Sn4Ag4Ba3 in Immm, #71, (114)-oriented surface by r2SCAN meta-GGA → γ_surf 0.60 J m-2
MoO(PO4) in Cc, (111) surface by r2SCAN+U → γ_surf 0.88 J m-2
In2Pd3Sr in P6/mmm, #191, (21-32)-oriented surface by r2SCAN+rVV10 → γ_surf 1.29 J m-2
GaAsO4 in C2221, (101) surface by r2SCAN meta-GGA → γ_surf 0.82 J m-2